WC gives a hafnium atom occupying a zirconium lattice site (14-fold site) in Zr6RuBi2 (space group P31m, trigonal) (1 out of 18) (remark: doubtful: it includes the strain energy of another functional's geometry) a substitution energy E_sub of 0.07 eV.